Computed values

strontium titanate (100) on zirconium oxysulfide (100), coincidence cell 2 by r2SCAN+rVV10 with HSE06 band edges -> valence band lineup (SrTiO3 measured from ZrOS) -1.84 eV, conduction band lineup (SrTiO3 measured from ZrOS) -1.98 eV